r2SCAN run on Zr3AlC(010) slab (Cmcm, No. 63) finished: work function = 3.8 eV